Formula & Symmetry & Theory & Calculated band-gap energy [eV] \\
\hline
FeSbOF₆ & Cc & r2SCAN+U & 3.2 \\